First-principles data

Task: estimate the ωB97X-D3(BJ) result for the gas-phase reaction MoO2Br2 + SiH3OSiOSiH3 → MoO2(SiBr(OSiH3)2)Br (second reactant: a molecular model of a twofold Si, which is a silylene; surface modeled: silica) (remark: a species has a lower, rearranged form).
Answer: ΔS_rxn at 298 K and 1 bar -171.7 J/(mol K) and vibrational zero-point term in ΔrH 5.1 kJ/mol